We ran PBEsol (partly with r²SCAN force constants) + T-matrix and Boltzmann transport on Mg substituting for Ga in GaP ([defect] = 1×10²⁰ cm⁻³, q = -1, ignoring scattering from mobile carriers) (remark: the same calculation in r2SCAN missed its lab check on dopants that give free carriers; the defect's scattering is probably a little low) and found that its lattice thermal conductivity at 200 K is 76.0 W/(m K), its lattice thermal conductivity at 400 K is 40.5 W/(m K) and its lattice thermal conductivity at 600 K is 27.4 W/(m K).

We ran optB88-vdW//r²SCAN+rVV10 on the reaction Zr(NMe2)4 → Zr(NMe2)3* + NMe2* (with further changes of bonds; Zr(NMe2)4 = tetrakis(dimethylamido)zirconium) on hydroxylated m-ZrO₂(1̄11) surface (4.5 bridging OH/nm²) (surface cell area 1.33 nm²) (remark: not checked against measurements; other bonds change too) and found that its reaction energy (from the separated reactants to the adsorbed products) is -4.00 eV.

We ran PBEsol + Landauer transport on the Σ99 (557)[1-10] symmetric tilt grain boundary in fcc Ir (remark: the same calculation in r2SCAN missed its lab check; a lower structure may exist) and found that its specific resistance is 0.551 fΩ m², its mean electron reflection probability is 51.7 % and its Landauer conductance per area is 0.9380 ×10¹⁵ S/m².

When an O atom (neighbours Zn at 1.96 Å (which has 4 O), In at 2.10 Å (4 O), In at 2.16 Å (6 O), Ga at 2.19 Å (5 O); 3.34 Å from the defect) at an O vacancy (charge +1; the missing O was bonded to 1 In and 3 Zn; nearest metals Zn at 1.8 Å, In at 2.0 Å, Zn at 2.5 Å, Zn at 2.8 Å and Zn at 3.7 Å) in amorphous oxide with a metal composition of In:Ga:Zn = 5:1:6 is calculated with DFT-r2SCAN (remark: a learned potential made the glass; it may ionize in a larger cell; this form is never the stable one in HSE06), the net s spin on the atom (in its PAW sphere) is 0.007 electrons and the net p spin on the atom (in its PAW sphere) is 0.100 electrons.

When a Zn atom (neighbours O at 1.90, 1.92, 2.02 and 2.41 Å; nearest metal In at 3.01 Å; 2.5 Å from the defect) at an O vacancy (charge +2; the missing O was bonded to 2 In and 1 Zn; nearest metals In at 2.2 Å, Zn at 2.5 Å, Ga at 2.9 Å, In at 3.4 Å and Zn at 3.5 Å) in amorphous InGaZnO₄ generated with a cooling rate of 3 K/ps is calculated with HSE06 ΔSCF on r²SCAN geometries (remark: not checked against measurements; a learned potential made the glass; without the cell's charged background, about 0.2 eV higher per unit of positive charge), the core-level Zn 2p binding-energy shift (relative to its element's mean in the defect-free film) is 0.74 eV.

When the reaction Ru(tmm)* → Ru(CH2C(CH)CH2)* + H* on Ru(0001) precovered with 11.8 O per nm² (1.02 nm² cell, tmm: trimethylenemethane) is calculated with rev-vdW-DF2 (remark: the layer rearranges into a higher form than its reference, and a lower one may exist), the C-H distance in the transition state (breaking bond) is 1.57 Å, the magnitude of the transition state's imaginary frequency (rigid slab) is 844 cm-1, the net Bader charge on the adsorbate in the transition state is 0.51 e and the zero-point correction to the forward barrier is -0.14 eV.

We ran transition-state theory on PBEsol with r²SCAN+rVV10's prefactor on an individual Mo ad-atom on Mo(110) whose topmost layer has one in four atoms replaced by Ta (remark: not checked against measurements; the added element's arrangement is assumed) and found that its rate per path of hopping in the easiest direction (25 °C) is 1.7e-07 s⁻¹, its rate per path of hopping in the easiest direction (100 °C) is 0.0012 s⁻¹, its rate per path of hopping in the easiest direction (250 °C) is 29 s⁻¹ and its rate per path of hopping in the easiest direction (400 °C) is 7700 s⁻¹.

When the reaction O-H* + In(NMe2)3 → O-In(NMe2)2* + HNMe2 (first ligand exchange) on OH-covered wurtzite ZnO(0001) with 5.6 bridging OH groups per nm² (1.08 nm² supercell) is calculated with r²SCAN+rVV10 (remark: not checked against measurements; the polar slab has an unscreened field), the adsorption energy before reaction (negative if bound) is -3.24 eV, the reaction energy (from the separated reactants to the separated products) is -2.41 eV, the reaction energy (from the separated reactants to the adsorbed products, before desorption) is -3.07 eV and the desorption energy of the gaseous product is 0.66 eV.